DFT results

According to GFN1-xTB (tight binding), a nanosheet of ordered Mo<sub>0.25</sub>W<sub>0.75</sub>S<sub>2</sub> (remark: doubtful: the cell and its end members may not have kept one structure) has a ΔE<sub>mix</sub> vs. isostructural 2D MoS<sub>2</sub> and 2D WS<sub>2</sub> of -2.482 meV atom⁻¹.